When I trapped at a vacancy of Al in OsAl (Pm-3m) is calculated with DFT (r2SCAN) (remark: not checked against measurements; the lowest interstitial has a host atom off its site, which may take a high barrier to reach; the small cell strains the interstitial, raising its energy; the lone vacancy reconstructs, with one Os atom moved from its own site to a site of Al), the log₁₀(N_vac/N_host) for a trapped I fraction of 0.5 at T = 100 °C is -116.8, the log₁₀(N_vac/N_host) for a trapped I fraction of 0.5 at T = 400 °C is -64.0 and the log₁₀(N_vac/N_host) for a trapped I fraction of 0.5 at T = 800 °C is -39.5.

We ran r2SCAN+rVV10 on rescaled r2SCAN geometries on the V_Al–I complex in tetragonal Al3 Ti1 (I4/mmm) (the lowest of the inequivalent Al sites) (remark: not checked against measurements; the lowest interstitial has a host atom off its site, which may take a high barrier to reach; a lower, broken-up form of the interstitial isn't counted; includes the vacancy's move to another kind of site) and found that its log₁₀(N_vac/N_host) for a trapped I fraction of 0.5 at T = 100 °C is -75.2, its log₁₀(N_vac/N_host) for a trapped I fraction of 0.5 at T = 400 °C is -41.8 and its log₁₀(N_vac/N_host) for a trapped I fraction of 0.5 at T = 800 °C is -26.3.